DFT results

[r²SCAN+rVV10] Ca4Se3Cl2 [C2/m, monoclinic]: E_f = -2.44 eV atom⁻¹
[HSEsol] K2AgAs [Cmcm]: E_f = -0.44 eV atom⁻¹
[r²SCAN+rVV10] Ga2BeS4 [I-4, tetragonal]: E_f = -0.95 eV atom⁻¹
[r²SCAN] Ni4CoTh [Cmmm, orthorhombic]: E_f = -0.29 eV atom⁻¹
[r²SCAN+D4] PBrCl8 [Imm2, orthorhombic]: E_f = -0.51 eV atom⁻¹
[r²SCAN] CoPaAs2 [P4/nmm, tetragonal]: E_f = -0.82 eV atom⁻¹
[r²SCAN+rVV10] Ru2KAs2 [I4/mmm, tetragonal]: E_f = -0.46 eV atom⁻¹
[GGA-PBE] CuMn [P6_3/mmc, hexagonal]: E_f = 0.17 eV atom⁻¹